Simulation summary

1. bare Co(0001) substrate, ordered monolayer of the sulfonic acid C10H5F17O3S (R-SO3H → RSO3* + ½ H2, R = 1H,1H,2H,2H-perfluorodecyl), coverage 3.17 molecules nm⁻², 1 per surface cell: BEEF-vdW on rev-vdW-DF2 geometries (remark: not checked against measurements; uncertain by about 0.2 μB) spin moment change Δms of the FM slab on coating 0.0 μB per molecule